Simulation summary

When an O atom (neighbours Ga at 1.87 Å (which has 4 O), In at 2.10 Å (5 O), In at 2.21 Å (6 O); 2.52 Å from the defect) at an O vacancy with one H 2.8 Å away (charge -1; as H on metal; the missing O was bonded to 2 In, 1 Ga and 1 Zn; the metals nearest to the vacant site are In at 1.5 Å, In at 2.1 Å, Zn at 2.2 Å, Ga at 2.2 Å and Ga at 3.4 Å) in amorphous indium gallium zinc oxide with an atomic ratio of In:Ga:Zn = 3:1:2 is calculated with LAK on r²SCAN geometries (remark: such values missed their lab check; a learned potential made the glass; metals trap two of the electrons, and in HSE06 such forms are almost never as stable as charge +1), the C_Q (e²qQ/h) of ¹⁷O is 4.53 MHz and the quadrupole asymmetry parameter η is 0.53.
We ran r²SCAN+rVV10 with HSE06 band edges on Bi at the Se position in GeAsSe [Pnna, orthorhombic] (remark: spin-orbit coupling matters here, and is left out; this method missed its lab check) and found that its (+1/0) level relative to the valence band maximum is 0.71 eV, its (+1/0) level's depth below the conduction band minimum is 1.56 eV, its (0/−1) level relative to the valence band maximum is 1.47 eV and its (0/−1) level's depth below the conduction band minimum is 0.80 eV.
When pentatungsten trisilicide (W5Si3) [I4/mcm, tetragonal] (W5Si3-type, uniaxial tension along [110], other stress components relaxed) is calculated with DFT-r2SCAN (remark: not checked against measurements; in r2SCAN an instability sets in before the peak), the nominal tensile strain at the stress maximum is 15 %.
We ran DFT-r2SCAN on an O atom (bonded to 2 In and 1 Ga; 3.30 Å from the defect) at interstitial H (charge +1; as a hydroxyl; nearest metals Ga at 2.4 Å, In at 2.6 Å, In at 2.7 Å, In at 3.0 Å and Ga at 3.1 Å) in In-Ga-O in the amorphous phase (In:Ga at. ratio 1:2) (remark: such values missed their lab check; a learned potential made the glass) and found that its C_Q (e²qQ/h) of ¹⁷O is 5.48 MHz and its quadrupole asymmetry parameter η is 0.22.